First-principles data

MnTaB4 [#191] by DFT-r2SCAN → mean Bader charge (Ta) 1.54 e, mean Bader charge (Mn) 1.00 e, mean Bader charge (B) -0.63 e